Computed values

compound; space group; system; functional; result
CrGa2Sb2; Ibam; (010) surface, 11.7 Å film; LDA; "density of states within about 0.2 eV of the Fermi level 0.179 states/eV per atom; largest spin moment on one atom 2.026 μB"
FePt4Pd4; I4/mmm; -; PBEsol; formation energy -0.10 eV/atom
cubic BeO (beryllium oxide); F-43m; (110) facet, thickness t = 8.1 Å; Tersoff (force field); surface energy 0.88 J/m2
Sc2Te3; C2/c; -; HSE06; calculated band gap 0.58 eV
monoclinic HfNb2Sn intermetallic; P2_1/m; (010) facet, thickness t = 7.2 Å; PBEsol; work function 3.96 eV
tetragonal Ca2Ir3ZnGa4 intermetallic; P-4m2; neutral C in an interstitial position (C_i), 30-atom supercell; TASK; density of states within about 0.4 eV of the Fermi level 0.382 states/eV per atom
orthorhombic TlFeBr3 (thallium iron bromide); Pnma; -; TM; net magnetic moment 0.80 μB/atom
tetragonal LaRuIrB2 (lanthanum ruthenium iridium boride); I-4m2; (100) facet, thickness t = 7.8 Å; HSE06; calculated band gap 0.00 eV
tetragonal MnNiN2 (manganese nickel nitride); I-42d; Zn substitutional on Ni (Zn_Ni), 1/8 substitution; r²SCAN; substitution energy 0.06 eV
monoclinic TaPd3 intermetallic; P2_1/m; (100) facet, thickness t = 9.5 Å; HISS; work function 4.78 eV
trigonal BaMgZn2Ga2 intermetallic; P-3m1; (11-20) facet, thickness t = 8.8 Å; LDA; work function 3.64 eV
rhombohedral W3Mo3RuIr intermetallic; R3; neutral vacant Ir site (Va_Ir), 32-atom supercell; HISS; density of states within about 0.4 eV of the Fermi level 0.697 states/eV per atom